First-principles data

Task: estimate the rev-vdW-DF2 result for solid In(C15H27P2) (C15H27P2 has SMILES CC(C)(C)c1pc(C(C)(C)C)c(C(C)(C)C)[p-]1) (molecular crystal, space group P-1, 2 formula units per primitive cell, an ordered model of a disordered crystal).
Answer: mean In-P bond length 2.955 Å, shortest intermolecular C-H contact 2.71 Å, shortest intermolecular H-H contact 2.19 Å, shortest intermolecular P-H contact 3.09 Å and shortest intermolecular In-P contact 3.85 Å